Simulation summary

compound	symmetry	case	method	remark	total magnetization of the cell [μB]	highest spin magnetic moment among all atomic sites [μB]
orthorhombic Cd₂GaTaP₄	Pmm2	substitutional Ge impurity at the P site (Ge_P) (next to 2 Cd and 2 Ta), 1 out of 16	optB88-vdW	doubtful: the moment doesn't fit the electron count, so bands are partly filled on this k-mesh	0.796	0.095
rhombohedral CrF₃	R3̄c	substitutional Fe impurity at the Cr site (Fe_Cr), 1 out of 8	PBEsol	doubtful: the moment doesn't fit the electron count, so bands are partly filled on this k-mesh	25.71	4.067
rhombohedral Sc₂InGaO₆	R3	substitutional Cd impurity at the In site (Cd_In), 1 out of 4	PBEsol	-	0.998	0.100
monoclinic BaSrTi₂O₆	Cm	neutral Ti vacancy (V_Ti) (site 1 of 2), 30-atom supercell	PBEsol	-	4	0.582
Sb₂SeTe₂	-	substitutional As impurity at the Se site (As_Se) in a sheet, biaxially strained in plane by +1.2%, doped at 1 in 7	PBE	doubtful	0.495	0.080
AlN	-	Ge substituting for Al in a sheet, 1 in 16	LDA	doubtful: the moment doesn't fit the electron count, so bands are partly filled on this k-mesh	0.500	0.031
cubic AlF₃	-	neutral F vacancy (V_F), 32-atom supercell	r2SCAN	-	1	0.076
tetragonal Ge₂SiN₄	I4̄2d	substitutional B impurity at the Ge site (B_Ge), 1 out of 8	PBEsol	-	0.999	0.082